Computed values

When Li3 O4 U1 (space group I4/mmm) is calculated with PBE, the formation energy is -2.58 eV atom⁻¹.